r²SCAN predicts that interstitial H next to interstitial H in 4H-SiC (P63mc) (net spin 1 μB at charge -1 and 0 μB at charge -2) (remark: one charge is never the lowest (negative U); the pair isn't bound at some charges; such barriers missed their lab check, and real ones can be far lower) has a height of the crossing point above the initial-state minimum in the configuration coordinate diagram, electron capture at q = -1 of 0.22 eV and a Marcus barrier for electron capture in charge state -1 of 0.35 eV. r²SCAN predicts that the O_N defect in β-trisilicon tetranitride (N site, CN = 3 (Si), d_avg = 1.74 Å, M = 1 μB (q = -2), 0 μB (q = -3), metastable at q = -3) (remark: it has rearranged away from the named sites; one charge is never the lowest (negative U); such barriers missed their lab check, and real ones can be far lower) has a height of the crossing point above the initial-state minimum in the configuration coordinate diagram, electron capture at q = -2 of 0.07 eV, a Marcus barrier for electron capture in charge state -2 of 0.06 eV and a Marcus barrier for hole capture in charge state -3 of 2.49 eV. HISS predicts that the Ta_Hf defect in hafnium(IV) oxide (HfO₂) (No. 29) (M_tot = 0 μ_B at q = -3, M_tot = 1 μ_B at q = -4) (remark: such barriers missed their lab check, and real ones can be far lower) has a height of the crossing point above the initial-state minimum in the configuration coordinate diagram, electron capture at q = -3 of 0.04 eV and a Marcus barrier for electron capture in charge state -3 of 0.05 eV. HISS gives the Ti_Si defect in diamond cubic elemental silicon (No. 227) (M_tot = 0 μ_B at q = 0, M_tot = 1 μ_B at q = -1) (remark: from an extrapolated curve; such barriers missed their lab check, and real ones can be far lower) a height of the crossing point above the initial-state minimum in the configuration coordinate diagram, electron capture at q = 0 of 1.09 eV. DD-r²SCAN gives a nearest-neighbor Hᵢ–Oᵢ pair in indium gallium zinc oxide (InGaZnO₄) (No. 10) (no cation disorder, net spin moment 1 μB in charge state +2 and 0 μB in charge state +1, charge state +1 being a metastable configuration) (remark: the pair isn't bound at some charges; one vibration describes it poorly; such barriers missed their lab check, and real ones can be far lower) a height of the crossing point above the initial-state minimum in the configuration coordinate diagram, electron capture at q = +2 of 0.72 eV. DD-r²SCAN predicts that the Ga_As defect in CuAu-I ordered In₀.₅Ga₀.₅As (No. 115) (M_tot = 0 μ_B at q = 0, M_tot = 1 μ_B at q = -1) (remark: such barriers missed their lab check, and real ones can be far lower) has a height of the crossing point above the initial-state minimum in the configuration coordinate diagram, electron capture at q = 0 of 0.01 eV, a Marcus barrier for electron capture in charge state 0 of 0.01 eV and a Marcus barrier for hole capture in charge state -1 of 0.13 eV. DD-r²SCAN predicts that Hg on Ga's site in wurtzite GaN (P63mc) (net spin 1 μB at charge 0 and 0 μB at charge -1) (remark: such barriers missed their lab check, and real ones can be far lower) has a height of the crossing point above the initial-state minimum in the configuration coordinate diagram, electron capture at q = 0 of 1.90 eV and a Marcus barrier for hole capture in charge state -1 of 0.15 eV. r²SCAN predicts that Re on Si's site in α-quartz SiO2 (P3221) (net spin 1 μB at charge 0 and 2 μB at charge -1, in a metastable form at charge -1) (remark: from an extrapolated curve; such barriers missed their lab check, and real ones can be far lower) has a height of the crossing point above the initial-state minimum in the configuration coordinate diagram, electron capture at q = 0 of 0.01 eV. HISS gives P on O's site in α-Al2O3 (R-3c) (net spin 1 μB at charge +2 and 0 μB at charge +1, in a metastable form at charge +1) (remark: one charge is never the lowest (negative U); from an extrapolated curve; such barriers missed their lab check, and real ones can be far lower) a classical barrier for hole capture at charge state +1 (configuration-coordinate diagram) of 0.84 eV. HISS gives As on O's site in β-Ga2O3 (C2/m) (on the O site with 3 Ga neighbours at a mean 1.87 Å, net spin 0 μB at charge +1 and 1 μB at charge 0, in a metastable form at charge 0) (remark: one charge is never the lowest (negative U); from an extrapolated curve; such barriers missed their lab check, and real ones can be far lower) a height of the crossing point above the initial-state minimum in the configuration coordinate diagram, electron capture at q = +1 of 0.15 eV and a Marcus barrier for electron capture in charge state +1 of 0.11 eV. HISS gives the V_Zr defect in monoclinic zirconium(IV) oxide (M_tot = 0 μ_B at q = -2, M_tot = 1 μ_B at q = -3, metastable state at q = -2) (remark: one charge is never the lowest (negative U); a lower electronic state was found; one vibration describes it poorly; such barriers missed their lab check, and real ones can be far lower) a height of the crossing point above the initial-state minimum in the configuration coordinate diagram, electron capture at q = -2 of 0.09 eV.